First-principles data

At the PBEsol level, YGaN2 (Cm) (on the lattice of InGaN2) shows a mean distance to the nearest neighbour of 1.994 Å and a mean distance from the Y site to its 4 nearest neighbours of 2.174 Å.
At the PBE level, trigonal Al2Zr8C3N3 (No. 164) (remark: doubtful) shows a mean distance to the nearest neighbour of 2.381 Å and a lattice constant c of 25.14 Å.
At the PBE level, tetragonal PdHf2 (No. 139) (in the unit cell of Ti2Pd) shows a mean distance to the nearest neighbour of 2.715 Å and a mean distance from the Hf site to its 14 nearest neighbours of 2.952 Å.
At the PBE level, orthorhombic Ni2Co3Pd5 (No. 65) (in the unit cell of Fe5Co3Ni2) shows a mean distance to the nearest neighbour of 2.467 Å and a mean distance from the Pd site to its 12 nearest neighbours of 2.554 Å.
According to PBE, a 2D slab of InSb3Te6 has a mean distance to the nearest neighbour of 3.011 Å, a height between the outermost atoms of 7.351 Å, a lattice constant a of 4.319 Å, a lattice constant b of 7.440 Å and a mean distance from the In site to its 6 nearest neighbours of 3.053 Å.
At the PBE level, orthorhombic Pb2HfBa3O9 (No. 25) (in the unit cell of Ba3HfTi2O9) shows a mean distance to the nearest neighbour of 2.208 Å and a mean distance from the Pb site to its 5 nearest neighbours of 2.061 Å.
At the rev-vdW-DF2 level, trigonal GaInSe2 (No. 156) (+3% [11-20] uniaxial strain, lateral dimensions fixed) shows a mean distance to the nearest neighbour of 2.581 Å, a shortest distance from In to its first shell of neighbours of 2.641 Å and a longest distance from In to its first shell of neighbours of 2.806 Å.
At the PBE level, orthorhombic Ti2SnPb3O9 (No. 25) (biaxially strained by +3.6% in the (010) plane, cell otherwise fixed) shows a mean distance to the nearest neighbour of 2.034 Å, a shortest distance from Pb to its first shell of neighbours of 2.447 Å and a longest distance from Pb to its first shell of neighbours of 3.032 Å.
At the PBEsol level, a 2D slab of ScSbTe3 shows a mean distance to the nearest neighbour of 2.914 Å, a height between the outermost atoms of 7.061 Å, a lattice constant a of 4.171 Å and a mean distance from the Sc site to its 6 nearest neighbours of 2.928 Å.
According to PBEsol, 2H-ZnSe (biaxially strained by +2% in the (0001) plane, cell otherwise fixed) has a mean distance to the nearest neighbour of 2.464 Å, a shortest distance from Zn to its first shell of neighbours of 2.464 Å and a longest distance from Zn to its first shell of neighbours of 2.473 Å.
According to PBE, orthorhombic Ni2CoPtB2 (No. 42) (in the unit cell of FeCoNi2B2) has a mean distance to the nearest neighbour of 2.116 Å and a mean distance from the Pt site to its 15 nearest neighbours of 2.487 Å.
At the PBEsol level, Ti2NbN3 (P-3m1) (on the lattice of Zr2NbN3) shows a mean distance to the nearest neighbour of 2.230 Å and a mean distance from the Ti site to its 6 nearest neighbours of 2.227 Å.
At the PBEsol level, Sn4S3Se (Cmmm) (+2.25% biaxial strain in the (001) plane, other dimensions held) shows a mean distance to the nearest neighbour of 2.919 Å, a shortest distance from S to its first shell of neighbours of 2.888 Å and a longest distance from S to its first shell of neighbours of 2.963 Å.
According to PBE+D3(BJ), monoclinic TeCrO6 (No. 6) (in the unit cell of WCrO6) has a mean distance to the nearest neighbour of 1.736 Å and a mean distance from the Te site to its 4 nearest neighbours of 1.917 Å.
At the PBE level, CoNiAl2 (P4/mmm) (-3.6% biaxial strain in the (110) plane, other dimensions held) shows a mean distance to the nearest neighbour of 2.432 Å, a shortest distance from Co to its first shell of neighbours of 2.432 Å and a longest distance from Co to its first shell of neighbours of 2.432 Å.
According to PBE, Pb5SnS4Se2 (C2/m) (+3% uniaxial strain along [010], other dimensions held) has a mean distance to the nearest neighbour of 3.008 Å, a shortest distance from Pb to its first shell of neighbours of 2.990 Å and a longest distance from Pb to its first shell of neighbours of 3.112 Å.
According to PBEsol, a 2D slab of In2SeS (biaxial strain ε∥ = +2.4%) has a mean distance to the nearest neighbour of 2.603 Å, a height between the outermost atoms of 5.146 Å, a shortest distance from In to its first shell of neighbours of 2.560 Å and a longest distance from In to its first shell of neighbours of 2.781 Å.
According to PBE, tetragonal Li6O2ClBr (No. 123) (+3.6% [001] uniaxial strain, lateral dimensions fixed) has a mean distance to the nearest neighbour of 2.145 Å, a shortest distance from Li to its first shell of neighbours of 1.968 Å and a longest distance from Li to its first shell of neighbours of 2.090 Å.
According to PBE, a 2D slab of SnSTe (biaxial strain ε∥ = -0.5%) has a mean distance to the nearest neighbour of 2.726 Å, a height between the outermost atoms of 10.60 Å, a shortest distance from Sn to its first shell of neighbours of 2.604 Å and a longest distance from Sn to its first shell of neighbours of 2.950 Å.
According to PBEsol, tetragonal In2CuTe4 (No. 82) (biaxially strained by +2% in the (100) plane, cell otherwise fixed) has a mean distance to the nearest neighbour of 2.632 Å, a shortest distance from In to its first shell of neighbours of 2.812 Å and a longest distance from In to its first shell of neighbours of 2.825 Å.
According to PBEsol, hexagonal CoS (in the unit cell of CrS) has a mean distance to the nearest neighbour of 2.371 Å and a mean distance from the Co site to its 6 nearest neighbours of 2.371 Å.
At the r2SCAN level, trigonal Zn8S5Se3 (No. 156) (+2% [1-100] uniaxial strain, lateral dimensions fixed) shows a mean distance to the nearest neighbour of 2.368 Å, a shortest distance from Se to its first shell of neighbours of 2.425 Å and a longest distance from Se to its first shell of neighbours of 2.467 Å.
At the r2SCAN level, monoclinic ZrHfSr2O6 (No. 14) (biaxially strained by +2.4% in the (001) plane, cell otherwise fixed) shows a mean distance to the nearest neighbour of 2.205 Å, a shortest distance from Zr to its first shell of neighbours of 2.113 Å and a longest distance from Zr to its first shell of neighbours of 2.145 Å.
At the PBEsol level, orthorhombic V2HfSi3 (No. 65) (in the unit cell of HfTi2Si3) shows a mean distance to the nearest neighbour of 2.606 Å and a mean distance from the V site to its 12 nearest neighbours of 2.733 Å.